| formula | space group | system | functional | remark | result |
|---|---|---|---|---|---|
| orthorhombic Zr₂RuPtGe₂ | Pmc2₁ | - | r2SCAN | - | DOS within ~0.4 eV of E$_{F}$ 0.557 states/eV per atom; mixing energy relative to ZrRuGe and ZrPtGe in the Pnma structure 6.565 meV/atom |
| CaCu$_{4}$As$_{2}$ | R$\bar{3}$m, No. 166 | $\mathrm{Zn_{Cu}}$ (next to 4 As and 6 Cu), 1 in 16 | r2SCAN | - | DOS within ~0.4 eV of E$_{F}$ 0.181 states/eV per atom |
| ordered W$_{0.25}$Mo$_{0.75}$ | Pm$\bar{3}$n, No. 223 | neutral $\mathrm{V_{W}}$, 32-atom cell | PBEsol | - | DOS within ~0.4 eV of E$_{F}$ 0.680 states/eV per atom |
| LaCo2B2 | I4/mmm | - | LDA | - | DOS within ~0.4 eV of E$_{F}$ 0.443 states/eV per atom |
| Au2AgIn2Sn | P-4m2 | neutral Sn-on-Ag antisite, 24-atom cell | LDA | doubtful | DOS within ~0.4 eV of E$_{F}$ 0.330 states/eV per atom |
| Fe3Co3PdNi9 | Pm | neutral Ni vacancy (site 4 of 9), 32-atom cell | HISS | - | DOS within ~0.4 eV of E$_{F}$ 0.202 states/eV per atom; spin polarization P close to the Fermi level -2.54 %; total spin magnetic moment of the cell 45.87 μ_B; largest local spin magnetic moment μ$_{spin}$ 3.345 μ_B |
| body-centered cubic V | - | $\mathrm{Zr_{V}}$, 1 in 32 | PBEsol | - | DOS within ~0.4 eV of E$_{F}$ 1.577 states/eV per atom |
| ScRh$_{2}$NiB | P4/mmm, No. 123 | neutral $\mathrm{V_{Rh}}$, 30-atom cell | rev-vdW-DF2 | - | DOS within ~0.4 eV of E$_{F}$ 0.263 states/eV per atom |
| 1T-NbSe$_{2}$ | - | - | rev-vdW-DF2 | - | DOS within ~0.4 eV of E$_{F}$ 0.542 states/eV per atom |
| YCr2CoC | P4/mmm | - | HSE06 | doubtful: it relaxed to a cell whose proportions differ from the given one's by over 8% | DOS within ~0.4 eV of E$_{F}$ 0.246 states/eV per atom; spin polarization P close to the Fermi level -11.78 %; largest local spin magnetic moment μ$_{spin}$ 2.851 μ_B |
| Cr3Si-type Ti$_{3}$Pt | - | $\mathrm{Y_{Pt}}$, 12.5% Y | r2SCAN | - | DOS within ~0.4 eV of E$_{F}$ 1.115 states/eV per atom |
| Ir$_{2}$RhNiAl$_{4}$ | P4mm, No. 99 | - | LDA | - | DOS within ~0.4 eV of E$_{F}$ 0.331 states/eV per atom |